First-principles data

With PBEsol0, we obtain for NaIrS2 (space group R3m) a theoretical band-gap energy of 2.6 eV.

With hybrid DFT (HSE06), we obtain for ordered CdSe$_{0.5}$Te$_{0.5}$ (space group P$\bar{4}$m2) (-2.25% uniaxial deformation along [001], cell otherwise fixed) a theoretical band-gap energy of 1.4 eV.

With HSEsol, we obtain for MgY2In (space group Immm) a theoretical band-gap energy of 0.0 eV.

With DFT (r2SCAN), we obtain for Pt$_{5}$Al (space group P4/mmm) a theoretical band-gap energy of 0.0 eV.

Calculations on LiHTe (space group Ama2) with DFT (LDA) yield a theoretical band-gap energy of 1.7 eV.

Calculations on FrBe$_{2}$BO$_{3}$F$_{2}$ (space group R32) (-2% biaxial strain parallel to (0001)) with DFT (LDA) yield a theoretical band-gap energy of 5.1 eV.

Calculations on LaRh2Pt3 (space group Cmmm) with hybrid DFT (HSE06) yield a theoretical band-gap energy of 0.0 eV.

With RS-DDH, we obtain for HgZn7S8 (space group P3m1) a theoretical band-gap energy of 2.3 eV.

With hybrid DFT (HSE06), we obtain for Ti$_{2}$Nb$_{2}$VFe (space group C2/m) a theoretical band-gap energy of 0.0 eV.

With HISS, we obtain for Zr$_{2}$HgN (space group Cmcm) a theoretical band-gap energy of 0.0 eV.

Calculations on CoSc3N (space group Pm-3m) with PBEsol+DMFT yield a theoretical band-gap energy of 0.0 eV.

With hybrid DFT (HSE06), we obtain for Cd$_{2}$Zn$_{3}$S$_{2}$Te$_{3}$ (space group R3m) (+1.6% biaxial strain parallel to (0001)) a theoretical band-gap energy of 1.1 eV.